DFT results

Ge3Te4 (R-3m, rhombohedral) was studied in r2SCAN+rVV10 (remark: without scattering by electrons; metallic, and in good metals electrons carry most of the heat; the lattice part leaves out scattering by electrons, so may be too high), where its κe at room temperature (Wiedemann–Franz, r2SCAN) equals 10.00 W/mK, its phonon thermal conductivity along the c axis at room temperature from r2SCAN Boltzmann transport calculations equals 0.56 W/mK and its κ_lat along the highest-conductivity axis (T = 300 K, r2SCAN+rVV10) equals 2.4 W/mK.

Within r2SCAN meta-GGA, InNbS2 (P-6m2) is found to have a mean atomic volume of 20.2 Å^3/atom.

BeHfSi (P63/mmc, hexagonal) was studied in r2SCAN+rVV10, where its density equals 8.57 g/cm3, its decomposition energy (negative if stable) equals -88 meV atom⁻¹, its E_coh per atom equals 5.83 eV/atom and its DOS(EF) equals 0.12 per eV per atom.

KNb3O8 (potassium triniobate) (P21/c, monoclinic) was studied in HSE06 hybrid DFT, where its calculated min. direct gap equals 4.55 eV.